* MnNbO4 in I-4m2: PBE (remark: without LO-TO splitting) highest zone-center phonon frequency 576 cm⁻¹
* Sn<sub>2</sub>GeSeTe<sub>2</sub> in P2<sub>1</sub>/m: SevenNet-0 (machine-learned potential) (remark: without LO-TO splitting) highest zone-center phonon frequency 166 cm⁻¹
* ordered Hf<sub>0.75</sub>Zr<sub>0.25</sub>N in Imm2: PET-OMat-S (machine-learned potential) (remark: without LO-TO splitting) highest zone-center phonon frequency 630 cm⁻¹
* ordered Ta<sub>0.5</sub>Nb<sub>0.5</sub>As<sub>2</sub> in Cm: MACE-MPA-0 (machine-learned potential) (remark: without LO-TO splitting) highest zone-center phonon frequency 260 cm⁻¹
* ZrVNi<sub>4</sub> in C2/m: PET-OMat-S (machine-learned potential) (remark: without LO-TO splitting) highest zone-center phonon frequency 288 cm⁻¹
* ordered Ta<sub>0.5</sub>Nb<sub>0.5</sub>P in Pc: PBEsol (remark: without LO-TO splitting) highest zone-center phonon frequency 416 cm⁻¹
* Sc4InN5 in Immm: SevenNet-0+D3(BJ) (machine-learned potential) (remark: without LO-TO splitting) highest zone-center phonon frequency 604 cm⁻¹
* Pb₃SSeTe in I4mm: PBEsol (remark: without LO-TO splitting) highest zone-center phonon frequency 181 cm⁻¹
* Cd<sub>3</sub>ZnSe<sub>2</sub>Te<sub>2</sub> in Cm: PBE (remark: without LO-TO splitting) highest zone-center phonon frequency 191 cm⁻¹
* NbVCO in R3m: PBEsol (remark: without LO-TO splitting) highest zone-center phonon frequency 748 cm⁻¹
* Al<sub>2</sub>NP in R-3m: PBEsol (remark: without LO-TO splitting) highest zone-center phonon frequency 491 cm⁻¹
* ordered GaTe<sub>0.5</sub>Se<sub>0.5</sub> in Cm: PET-OMat-S+D3(BJ) (machine-learned potential) (remark: without LO-TO splitting) highest zone-center phonon frequency 288 cm⁻¹
* In<sub>3</sub>P<sub>2</sub>As in I-4m2: PBEsol (remark: without LO-TO splitting) highest zone-center phonon frequency 318 cm⁻¹
* YSc2N3 in Immm: PBE (remark: without LO-TO splitting) highest zone-center phonon frequency 536 cm⁻¹
* TiNb<sub>2</sub>Al<sub>9</sub> in C2/m: PET-OMat-S (machine-learned potential) (remark: without LO-TO splitting) highest zone-center phonon frequency 375 cm⁻¹
* HgTiN<sub>2</sub> in P3m1: PBE (remark: without LO-TO splitting) highest zone-center phonon frequency 787 cm⁻¹
* YPb2VO6 in Amm2: PET-OMat-S (machine-learned potential) (remark: without LO-TO splitting) highest zone-center phonon frequency 821 cm⁻¹
* LiBiSeTe in Pmn21: PBEsol (remark: without LO-TO splitting) highest zone-center phonon frequency 421 cm⁻¹
* HfTi2C3 in P-3m1: PBE (remark: without LO-TO splitting) highest zone-center phonon frequency 682 cm⁻¹
* Ti2TaAl3 in Pmmm: EAM (force field) (remark: doubtful: it relaxed to a cell whose proportions differ from the given one's by over 8%; without LO-TO splitting) highest zone-center phonon frequency 261 cm⁻¹
* TiNbN2 in P-6m2: SevenNet-0 (machine-learned potential) (remark: without LO-TO splitting) highest zone-center phonon frequency 598 cm⁻¹
* PdNi<sub>3</sub> in Pmmm: SevenNet-0 (machine-learned potential) (remark: without LO-TO splitting) highest zone-center phonon frequency 267 cm⁻¹
* Ti<sub>2</sub>Co<sub>3</sub>Al<sub>3</sub> in R3m: EAM (force field) (remark: without LO-TO splitting) highest zone-center phonon frequency 310 cm⁻¹
* CdSnSbBi in R3m: PET-MAD-S 1.6 (machine-learned potential) (remark: without LO-TO splitting) highest zone-center phonon frequency 184 cm⁻¹